Simulation summary

Cu1 K1 Mg1 S2 in P2/c, +3% shear, axes [001] and [010] / SevenNet-0 (machine-learned potential) / strain energy per atom: 0.452 meV/atom / τ: 0.188 GPa
ordered ZnSn0.5Ge0.5N2 in I-4, under uniaxial strain of +1% in the [001] direction, other dimensions fixed / r²SCAN / strain energy per atom: 0.921 meV/atom / stress along the uniaxial loading direction (positive for tension): 2.373 GPa
Ir1 La6 O12 in R-3, uniaxial strain ∥ [0001]: +0.8% / MACE-MPA-0+D3(BJ) (machine-learned potential) / strain energy per atom: 0.431 meV/atom / stress along the uniaxial loading direction (positive for tension): 1.070 GPa
Ca1 F6 Ti1 in Fm-3m, uniaxial strain ∥ [110]: +1% / GGA-PBEsol / strain energy per atom: 0.189 meV/atom / stress along the uniaxial loading direction (positive for tension): 0.350 GPa
ordered Cd0.5Hg0.5S0.5Te0.5 in Cm, +3.6% shear, axes [010] and [001] / Stillinger-Weber (force field) / strain energy per atom: 2.771 meV/atom / τ: 0.849 GPa
beta-HgS in F-43m, +1.2% shear, axes [110] and [001] / GGA-PBEsol / strain energy per atom: 0.271 meV/atom / τ: 0.289 GPa
ordered FrNaTe0.75Se0.25 in I4mm, uniaxial strain ∥ [110]: +2% / PET-MAD-S 1.6 (machine-learned potential) / strain energy per atom: 0.832 meV/atom / stress along the uniaxial loading direction (positive for tension): 0.354 GPa
cubic InN, uniaxial strain ∥ [111]: +2.4% / GGA-PBEsol / strain energy per atom: 5.551 meV/atom / stress along the uniaxial loading direction (positive for tension): 4.873 GPa
rock-salt CdS in Fm-3m, +1.5% uniaxial strain along [001] / mBEEF / strain energy per atom: 0.906 meV/atom / stress along the uniaxial loading direction (positive for tension): 1.189 GPa
alpha-Sr2VO4 in I4/mmm, (100) biaxial strain, ε = +1.6% / MACE-MPA-0 (machine-learned potential) / strain energy per atom: 3.844 meV/atom / average in-plane stress (tensile positive): 2.779 GPa
ordered LiGaSe1.5Te0.5 in C2, (010) biaxial strain, ε = +1% / PET-OMat-S (machine-learned potential) / strain energy per atom: 0.846 meV/atom / average in-plane stress (tensile positive): 0.510 GPa
B4 MgSe, (0001) biaxial strain, ε = +2% / r2SCAN+D3(BJ)-ATM / strain energy per atom: 5.281 meV/atom / average in-plane stress (tensile positive): 1.597 GPa
Cu4ZrS4 in I-42m, +1.6% biaxial strain in the (110) plane / GGA-PBEsol / strain energy per atom: 4.285 meV/atom / average in-plane stress (tensile positive): 2.349 GPa
Al1 N3 Sc2 in I4/mmm, (001) biaxial strain, ε = -1% / TM / strain energy per atom: 3.184 meV/atom / average in-plane stress (tensile positive): -4.506 GPa
ordered ZnS0.25Se0.25Te0.5 in Cm, uniaxial strain ∥ [010]: +1.5% / LDA / strain energy per atom: 1.282 meV/atom / stress along the uniaxial loading direction (positive for tension): 1.149 GPa
Te1 Zn1 in P6422, under biaxial strain of +2.4% in the (11-20) plane, other dimensions fixed / LDA / strain energy per atom: 11.97 meV/atom / average in-plane stress (tensile positive): 3.114 GPa
zinc-blende AlN, +1.12% shear, axes [110] and [001] / vdW-DF-cx / strain energy per atom: 0.739 meV/atom / τ: 1.996 GPa
Be1 S4 Zn3 in P-43m, under uniaxial strain of +1.6% in the [001] direction, other dimensions fixed / r²SCAN / strain energy per atom: 1.709 meV/atom / stress along the uniaxial loading direction (positive for tension): 1.868 GPa
ordered Mg0.5Zn0.5Se in R3m, under biaxial strain of +3% in the (0001) plane, other dimensions fixed / GGA-PBEsol / strain energy per atom: 15.81 meV/atom / average in-plane stress (tensile positive): 3.369 GPa
Cd1 In4 P4 Se1 in R3m, +1.2% shear, axes [1-100] and [11-20] / r²SCAN / strain energy per atom: 0.398 meV/atom / τ: 0.404 GPa
GaAlN2 in Pmn21, -4.5% biaxial strain in the (001) plane, other dimensions held / PET-OMat-S (machine-learned potential) / strain energy per atom: 73.07 meV/atom / average in-plane stress (tensile positive): -25.58 GPa
Hf1 S3 in P21/m, uniaxial strain ∥ [100]: +2% / PET-OMat-S+D3(BJ) (machine-learned potential) / strain energy per atom: 2.728 meV/atom / stress along the uniaxial loading direction (positive for tension): 2.135 GPa
Al2 Ca1 O4 in P21/m, (001) biaxial strain, ε = -0.8% / rigid-ion Morse (force field) / strain energy per atom: 1.588 meV/atom / average in-plane stress (tensile positive): -3.133 GPa
Ba2 F6 Zn1 in P-3m1, uniaxial strain ∥ [0001]: -1.5% / SevenNet-0 (machine-learned potential) / strain energy per atom: 0.689 meV/atom / stress along the uniaxial loading direction (positive for tension): -0.931 GPa